Relaxed structures from a DFT study of Os (P63/mmc); in tension along [2-1-10]

They can include metastable forms, forms that only their symmetry keeps from distorting, and reference structures, such as a clean host or a free molecule. Many lattices were held, and may come from another functional.

The crystal (Os), relaxed in r2SCAN with its tensile strain held at 1% and its other strains free:
{"group": "Cmcm", "cell": {"a": 2.765, "b": 4.731, "c": 4.307}, "sites": [["Os", "4c", 0, 0.333, 0.75]]}

The crystal (Os), relaxed in r2SCAN with its tensile strain held at 2.5% and its other strains free:
{"group": "Cmcm", "cell": {"a": 2.807, "b": 4.715, "c": 4.294}, "sites": [["Os", "4c", 0, 0.3326, 0.25]]}

The crystal (Os), relaxed in r2SCAN with its tensile strain held at 5% and its other strains free:
{"group": "Cmcm", "cell": {"a": 2.875, "b": 4.685, "c": 4.273}, "sites": [["Os", "4c", 0, 0.3315, 0.25]]}

The crystal (Os), relaxed in r2SCAN with its tensile strain held at 7.5% and its other strains free:
{"group": "Cmcm", "cell": {"a": 2.943, "b": 4.656, "c": 4.251}, "sites": [["Os", "4c", 0, 0.3306, 0.25]]}

The crystal (Os), relaxed in r2SCAN with its tensile strain held at 10% and its other strains free:
{"group": "Cmcm", "cell": {"a": 3.012, "b": 4.625, "c": 4.225}, "sites": [["Os", "4c", 0, 0.3297, 0.25]]}

The crystal (Os), relaxed in r2SCAN with its tensile strain held at 15% and its other strains free:
{"group": "Cmcm", "cell": {"a": 3.149, "b": 4.546, "c": 4.16}, "sites": [["Os", "4c", 0, 0.326, 0.25]]}

The crystal (Os), relaxed in r2SCAN with its tensile strain held at 13.75% and its other strains free:
{"group": "Cmcm", "cell": {"a": 3.115, "b": 4.569, "c": 4.179}, "sites": [["Os", "4c", 0, 0.3272, 0.25]]}

The crystal (Os), relaxed in r2SCAN with its tensile strain held at 12.5% and its other strains free:
{"group": "Cmcm", "cell": {"a": 3.08, "b": 4.589, "c": 4.195}, "sites": [["Os", "4c", 0, 0.1719, 0.75]]}

The crystal (Os), relaxed in PBEsol with its tensile strain held at 1% and its other strains free:
{"group": "Cmcm", "cell": {"a": 2.757, "b": 4.716, "c": 4.299}, "sites": [["Os", "4c", 0, 0.167, 0.75]]}

The crystal (Os), relaxed in PBEsol with its tensile strain held at 2.5% and its other strains free:
{"group": "Cmcm", "cell": {"a": 2.798, "b": 4.7, "c": 4.286}, "sites": [["Os", "4c", 0, 0.3326, 0.25]]}

The crystal (Os), relaxed in PBEsol with its tensile strain held at 5% and its other strains free:
{"group": "Cmcm", "cell": {"a": 2.866, "b": 4.67, "c": 4.265}, "sites": [["Os", "4c", 0, 0.1685, 0.75]]}

The crystal (Os), relaxed in PBEsol with its tensile strain held at 7.5% and its other strains free:
{"group": "Cmcm", "cell": {"a": 2.934, "b": 4.64, "c": 4.242}, "sites": [["Os", "4c", 0, 0.1695, 0.75]]}

The crystal (Os), relaxed in PBEsol with its tensile strain held at 10% and its other strains free:
{"group": "Cmcm", "cell": {"a": 3.002, "b": 4.609, "c": 4.216}, "sites": [["Os", "4c", 0, 0.1705, 0.75]]}

The crystal (Os), relaxed in PBEsol with its tensile strain held at 15% and its other strains free:
{"group": "Cmcm", "cell": {"a": 3.139, "b": 4.529, "c": 4.151}, "sites": [["Os", "4c", 0, 0.3257, 0.25]]}

The crystal (Os), relaxed in PBEsol with its tensile strain held at 13.75% and its other strains free:
{"group": "Cmcm", "cell": {"a": 3.105, "b": 4.552, "c": 4.171}, "sites": [["Os", "4c", 0, 0.1731, 0.75]]}

The crystal (Os), relaxed in PBEsol with its tensile strain held at 12.5% and its other strains free:
{"group": "Cmcm", "cell": {"a": 3.071, "b": 4.572, "c": 4.187}, "sites": [["Os", "4c", 0, 0.3279, 0.25]]}

The crystal (Os), relaxed in RPBE with its tensile strain held at 1% and its other strains free:
{"group": "Cmcm", "cell": {"a": 2.793, "b": 4.778, "c": 4.352}, "sites": [["Os", "4c", 0, 0.3331, 0.25]]}

The crystal (Os), relaxed in RPBE with its tensile strain held at 2.5% and its other strains free:
{"group": "Cmcm", "cell": {"a": 2.834, "b": 4.761, "c": 4.338}, "sites": [["Os", "4c", 0, 0.3326, 0.25]]}

The crystal (Os), relaxed in RPBE with its tensile strain held at 5% and its other strains free:
{"group": "Cmcm", "cell": {"a": 2.903, "b": 4.731, "c": 4.317}, "sites": [["Os", "4c", 0, 0.1683, 0.25]]}

The crystal (Os), relaxed in RPBE with its tensile strain held at 7.5% and its other strains free:
{"group": "Cmcm", "cell": {"a": 2.972, "b": 4.702, "c": 4.295}, "sites": [["Os", "4c", 0, 0.3308, 0.25]]}

The crystal (Os), relaxed in RPBE with its tensile strain held at 10% and its other strains free:
{"group": "Cmcm", "cell": {"a": 3.041, "b": 4.671, "c": 4.269}, "sites": [["Os", "4c", 0, 0.1701, 0.25]]}

The crystal (Os), relaxed in RPBE with its tensile strain held at 15% and its other strains free:
{"group": "Cmcm", "cell": {"a": 3.18, "b": 4.592, "c": 4.203}, "sites": [["Os", "4c", 0, 0.1737, 0.25]]}

The crystal (Os), relaxed in RPBE with its tensile strain held at 13.75% and its other strains free:
{"group": "Cmcm", "cell": {"a": 3.145, "b": 4.615, "c": 4.223}, "sites": [["Os", "4c", 0, 0.1725, 0.25]]}

The crystal (Os), relaxed in RPBE with its tensile strain held at 12.5% and its other strains free:
{"group": "Cmcm", "cell": {"a": 3.111, "b": 4.635, "c": 4.239}, "sites": [["Os", "4c", 0, 0.3284, 0.25]]}
